First-principles data

Task: estimate the hybrid DFT (HSE06) result for Cd3S2Te (space group P63mc).
Answer: computed maximum gap around the Fermi energy 0.829 eV and computed occupied-unoccupied gap 0.829 eV

Q: What does DFT (PBEsol) give for CaCo$_2$SiP(100) (space group No. 107) (3.8 Å film)?
A: The surface formation energy is 1.8 J/m².

Task: estimate the DFT (PBEsol) result for $\mathrm{Ru_{Ta}}$ in TaVO$_5$ (space group No. 62) (1 in 4) (remark: doubtful: the moment doesn't fit the electron count, so bands are partly filled on this k-mesh).
Answer: total magnetic moment per cell 2.5 μB and maximum site-projected spin moment 1.031 μB

Q: What does hybrid DFT (HSE06) give for SrBe$_2$PAs (space group No. 107)?
A: The computed maximum gap around the Fermi energy is 1.270 eV and the computed occupied-unoccupied gap is 1.270 eV.

Task: estimate the DFT (PBEsol) result for Sr$_6$ZnBi$_2$ (space group No. 189).
Answer: wavenumber of the lowest-lying optical phonon at the Brillouin zone centre (negative if imaginary) 46.27 1/cm

Task: estimate the DFT (PBEsol) result for $\mathrm{Au_{Ru}}$ in ScHfRuNi (space group No. 216) (1 in 8).
Answer: substitution energy 0.4 eV

Task: estimate the DFT (r2SCAN) result for B2 LaTl(110) (8.3 Å film).
Answer: average nearest-neighbour interatomic distance 3.446 Å, slab thickness between the outermost nuclei 5.800 Å and shortest interatomic contact 3.445 Å

Q: What does DFT (PBEsol) give for $\mathrm{Ge_{Al}}$ (site 3 of 3) in ScAlN$_2$ (space group No. 12) (1 in 8)?
A: The substitution energy is 3.5 eV.

Task: estimate the hybrid DFT (HSE06) result for a freestanding sheet of MnC₂O₆ (space group R3̄) (1-layer slab).
Answer: E$_{vac}$ − E$_{VBM}$ 9.0 eV

Task: estimate the DFT (r2SCAN) result for $\mathrm{Ag_{In}}$ in Hf$_2$Nb$_2$In (space group No. 139) (1 in 5).
Answer: unit-cell parameter a 3.415 Å, lattice parameter c 17.25 Å, ⟨d$_{NN}$⟩ (dopant site, 14-fold coordination) 3.208 Å and relative change in volume per atom -0.760 %

Task: estimate the DFT (LDA) result for Mg$_2$Cd$_3$SeTe$_4$(11$\bar{2}$0) (space group No. 160) (4.5 Å film).
Answer: E$_{vac}$ − E$_{VBM}$ 5.9 eV

Q: What does r2SCAN+rVV10 give for $\mathrm{Ru_{Ga}}^{0}$ in Ti$_5$Ru$_4$Ga (space group No. 123) (40-atom cell)?
A: The near-Fermi-level density of states (DOS, window half-width ≈ 0.4 eV) is 0.421 states/eV per atom.